First-principles data

Task: estimate the r2SCAN result for CuPdF4 (P2_1/c, no. 14).
Answer: magnetic moment per atom 0.2 Bohr magnetons per atom

Q: What does r²SCAN + spin-orbit coupling give for holes in ZrTi2Ni9 (R-3m, no. 166) (remark: The undoped crystal's own electrons and holes change the coefficient by 10 μV/K or more up to 10²¹ per cm³ at 300 K, up to 10²¹ at 600 K and up to 10²¹ at 900 K, and the second set's often at heavier doping and lower temperature too. Those values, of which some even have their sign reversed, hang on the overlap, and on giving electrons and holes the same relaxation time. HSE06 gives these bands no gap)?
A: The maximum PF/τ at 300 K is 0.15 ×10¹⁰ W/(m K² s), the maximum PF/τ at 600 K is 1.9 ×10¹⁰ W/(m K² s) and the maximum PF/τ at 900 K is 3.6 ×10¹⁰ W/(m K² s).

Q: What does r²SCAN+U give for Gd3MoO7 (P2_12_12_1, no. 19)?
A: The average on-site force constant of Gd is 206 N/m, the average on-site force constant of Mo is 523 N/m and the average on-site force constant of O is 181 N/m.

Task: estimate the r2SCAN result for KLaP2S6 (P21/c).
Answer: centre of the most intense infrared absorption band 627 cm^-1, integrated intensity of the strongest infrared absorption band 417 km/mol, sum of infrared (IR) band intensities 2815 km/mol and maximum polar-mode LO frequency ωLO 644 cm^-1